Computed values

Within HSE06+D3(BJ), ordered InAl0.5Ga0.5Se3 (R3m) (-1.5% strain applied along the [11-20] axis) is found to have a calculated VBM–CBM gap of 1.4 eV.

CoGe2V (P4/nmm) was studied in HSE06, where its calculated VBM–CBM gap equals 0.0 eV.

C10H8BI2N2 (P-1) was studied in HISS, where its calculated VBM–CBM gap equals 0.0 eV.

Within HSE06, ClH (Fm-3m) (under 1.5 GPa) is found to have a calculated VBM–CBM gap of 0.0 eV.